Simulation summary

According to rev-vdW-DF2, Al(N(CH3)2)F adsorbed on Al-terminated γ-TiAl(110) has a nearest surface Ti distance from adsorbate Al of 2.64 Å, a minimum Al(ads)-Al(surf) bond distance of 2.75 Å, a nearest surface Al distance from adsorbate N of 2.01 Å, an internal Al-N bond length of the adsorbate of 1.97 Å, an internal C-N bond length of the adsorbate of 1.48 Å and an internal Al-F bond length of the adsorbate of 1.69 Å.